Calculated properties

Compound & Space group & System & Method & Lowest Γ-point phonon frequency excluding acoustic modes (imaginary reported as negative) [cm^-1] & Orientation-averaged phonon thermal conductivity at room temperature [W/(m K)] & Lattice thermal conductivity perpendicular to the c axis at room temperature [W/(m K)] & Average lattice thermal conductivity of the isotopically pure crystal at room temperature [W/(m K)] \\
\hline
Zn3S2Te & I-4m2 & -0.5% uniaxial strain along [001] & PBEsol & 62.85 & 12.07 & 13.95 & 12.74 \\